Formula & Case & Theory & Remark & Mean effective coordination number of Hf & Mean bond length of Hf [Å] & Mean Bader charge of Hf [e] & Mean change in the bond vectors far from the dopants [Å] \\
\hline
free-standing fluorite (Fm-3m) CeO2(111) slab with 6 cation layers & unpassivated slab, 1×2 in-plane supercell, 1 Hf in place of Ce per 102 Å², dopants in the second cation plane & r2SCAN+rVV10 & not checked against measurements & 7.9 & 2.234 & 2.70 & 0.00 \\